According to HSE06 on r2SCAN+rVV10 geometries, BaTiO3 (perovskite, 8 f.u. cell, 4 La in place of Ba, 4 Sc in place of Ti) (single SQS, relaxed to zero stress) (remark: not checked against measurements) has a ΔE vs. 0.5 BaTiO3 (perovskite) + 0.5 LaScO3 (perovskite) of 61.9 meV per formula unit.